First-principles data

Na2PuSnTe4 (P2/m); r²SCAN+rVV10; resistivity times mean free path along worst axis 104 ×10⁻¹⁶ Ω m²; spin polarisation of current -7 %
Zr3Ru3SiP2 (#189); r²SCAN; resistivity times mean free path along worst axis 28.8 ×10⁻¹⁶ Ω m²
ScHf2N2 (Immm); r²SCAN; resistivity times mean free path along worst axis 17.7 ×10⁻¹⁶ Ω m²
Ti6Ge2As (#189); r²SCAN; resistivity times mean free path along worst axis 59.0 ×10⁻¹⁶ Ω m²
Ba-Pt-Ag-Bi compound Ba2Pt3AgBi4 (#115); r²SCAN+rVV10; resistivity times mean free path along worst axis 41.5 ×10⁻¹⁶ Ω m²
Ba-Ag-In compound Ba2AgIn2 (#12); r²SCAN; resistivity times mean free path along worst axis 44.7 ×10⁻¹⁶ Ω m²
Ta2VRh (P4/mmm); r²SCAN; resistivity times mean free path along worst axis 16.0 ×10⁻¹⁶ Ω m²; spin polarisation of current -13 %
yttrium ruthenium rhodium boride (YRuRhB2) (#119); r²SCAN; resistivity times mean free path along worst axis 66.8 ×10⁻¹⁶ Ω m²
rhodium platinum indium boride (Rh4Pt2In2B) (#139); r²SCAN; resistivity times mean free path along worst axis 10.5 ×10⁻¹⁶ Ω m²
copper arsenide (Cu5As2) (#72); r²SCAN; resistivity times mean free path along worst axis 14.9 ×10⁻¹⁶ Ω m²
Ag-In-Sn compound AgIn6Sn (#2); r²SCAN; resistivity times mean free path along worst axis 15.5 ×10⁻¹⁶ Ω m²
La-Mg-Co-Ga compound LaMgCoGa2 (#123); r²SCAN; resistivity times mean free path along worst axis 114 ×10⁻¹⁶ Ω m²